DFT results

crystal & symmetry & case & method & remark & result \\
\hline
am-InGaZnO4 & - & Zn atom (bonded to 4 O; 3.38 Å from the defect) at interstitial H (charge -1; as H on metal; nearest metals In at 1.9 Å, Zn at 2.1 Å, Ga at 2.1 Å, Zn at 2.3 Å and In at 3.1 Å) & HSE06 on r2SCAN geometries & such values missed their lab check; a learned potential made the glass; usually not the lowest form at this charge & quadrupole coupling C_Q of ⁶⁷Zn 14.0 MHz \\
quartz (SiO2) & P3_221, trigonal & complex of H in an interstitial position and a Si vacancy (H_i–V_Si), charge +1, C1 symmetry, local vibrational mode: the 3rd highest of 3 found about its light atoms, in a phonon gap & PBEsol at r2SCAN's lattice & its lab check passed, but had no case like this; further local modes may be missing; may depend on the cell's size and k-points & harmonic wavenumber 956 cm-1 \\
*Rh(CH2CHCH2)(CO)2 + *H → *Rh(CO)2 + *CH3CHCH2 on Rh(211) & - & - & r2SCAN+rVV10//rev-vdW-DF2 & the same calculation in rev-vdW-DF2 missed its lab check; the saddle is only one stage's, and another may be higher; DFT didn't follow the whole path; the slab's lower magnetic state isn't used & activation barrier from the separately adsorbed reactants 1.04 eV \\
amorphous HfO2 with 6.7 OH per nm² & - & C atom (bonded to H, C and N; 0.5 Å below the adsorbate-free surface's top heavy atom) of intact adsorbed imidazole, coverage 0.84 per nm² & PBEsol ΔSCF on r2SCAN+rVV10 geometries & its lab check passed, but had no case like this; one small patch, and a learned potential made the glass & core-level C 1s binding energy (from the vacuum level of the adsorbate-free surface, calibrated to one measured line) 290.51 eV \\